Simulation summary

We ran r²SCAN on In2TeSe4 [I4/m] and found that its dE_g/dT due to thermal expansion at 300 K is 0.00 meV/K, its band gap shift due to zero-point lattice expansion is 0.00 meV and its ΔEg(300 K) from thermal expansion (incl. zero-point) is 0.00 meV. We ran r2SCAN with spin–orbit coupling on conduction electrons in ruthenium(III) bromide (RuBr3) [Pmmn] (remark: The undoped crystal's own electrons and holes change the coefficient by 10 μV/K or more up to 10²⁰ per cm³ at 300 K, up to 10²⁰ at 600 K and up to 10²¹ at 900 K, and the second set's often at heavier doping and lower temperature too. Those values hang on the gap, and on giving electrons and holes the same relaxation time. r2SCAN usually makes a gap too narrow. HSE06 gives these bands a gap of 1.11 eV) and found that its Seebeck coefficient α for a doping density of 1e+18/cm³ at 900 K is -93 μV K⁻¹, its Seebeck coefficient α for a doping density of 1e+19/cm³ at 900 K is -94 μV K⁻¹, its Seebeck coefficient α for a doping density of 1e+20/cm³ at 900 K is -101 μV K⁻¹ and its Seebeck coefficient α for a doping density of 1e+21/cm³ at 900 K is -111 μV K⁻¹.